First-principles data

* elpasolite Cs$_2$KGaF$_6$: PBEsol computed bandgap 6.30 eV
* orthorhombic Au$_7$AgCuSn$_3$ (space group Imm2, #44), under uniaxial strain of -2.4% in the [010] direction: r2SCAN computed bandgap 0.00 eV
* C12O12Ru4S4 (space group I-43m), at 1.5 GPa: GW (G0W0@PBE) computed bandgap 4.16 eV
* rhombohedral Pb$_2$SbTaO$_6$ (space group R$\bar{3}$, #148), at 6 gigapascals: HSE06@PBE computed bandgap 1.81 eV
* orthorhombic SrCuFe$_2$F$_8$ (space group Cmmm, #65): vdW-DF2 computed bandgap 0.00 eV
* triclinic C$_{10}$H$_{24}$Cu$_2$N$_4$O$_8$ (space group P$\bar{1}$, #2): rVV10 (remark: not the ground state; doubtful: two programs disagree under rVV10) computed bandgap 0.49 eV
* GeSe2 (space group I-42d), -0.5% biaxial strain in the (110) plane: HSE06 computed bandgap 2.64 eV; vs experiment: unstrained GeSe2 (amorphous): optical gap 2.18 eV (298 K, Tauc gap)
* cubic niobium monoxide (NbO) (space group Pm$\bar{3}$m, #221): SCAN computed bandgap 0.00 eV; vs experiment: band gap 0 eV (NaCl type, a metal, no gap)